Simulation summary

With PBEsol, we obtain for YSeF (C2/m) an average electronic part of the relative permittivity of 5.801 and a n_avg (long-wavelength limit, mean over directions) of 2.409. Calculations on NaAu3ZrSe4 (P-43m, No. 215) with HLE16 yield an average electronic part of the relative permittivity of 5.590, a n_avg (long-wavelength limit, mean over directions) of 2.364 and a birefringence (n_e − n_o) of 0.000. Calculations on Sr4ZnS5 (I4/mmm, No. 139) with r²SCAN+D4 yield an average electronic part of the relative permittivity of 5.068, a n_avg (long-wavelength limit, mean over directions) of 2.251 and a birefringence (n_e − n_o) of -0.027. With r²SCAN+D3(BJ), we obtain for Mg2GeO4 (P-3m1, No. 164) an average electronic part of the relative permittivity of 2.977, a n_avg (long-wavelength limit, mean over directions) of 1.725 and a birefringence (n_e − n_o) of 0.063. Measurements on Mg2GeO4 (spinel, Fd-3m) find a refractive index of 1.768 (at 589 nm).